First-principles data

formula	case	functional	remark	log10 kf(200 °C) in s⁻¹	log10 kf(300 °C) in s⁻¹	log10 kf(400 °C) in s⁻¹	log10 kb (s⁻¹ per site, unit coverages) at 300 °C
decomposition of surface-bound RuOF to surface-bound RuF and O on Ru(0001) already carrying 3.9 O adatoms per nm²	surface cell area 1.02 nm²	harmonic transition-state theory on RPBE//rev-vdW-DF2	-	9.7	10.3	10.7	8.3
CH₃CH₂C(O)CHCHCHCHCH* dissociation to CH₃CH₂C(O)CHCHCCHCH* + H* at the (110) surface of molybdenum	-	harmonic transition-state theory on rev-vdW-DF2	this method missed its lab check on barriers	10.2	10.8	11.2	5.6